| formula | space group | experiment | functional | bulk modulus [GPa] |
|---|---|---|---|---|
| fcc Au | - | bulk modulus = 173.2 GPa (298 K, isothermal) | r2SCAN meta-GGA | 155 |
| InPS4 | No. 82 | - | PET-OMAD-S+D3(BJ) (machine-learned potential) | 32 |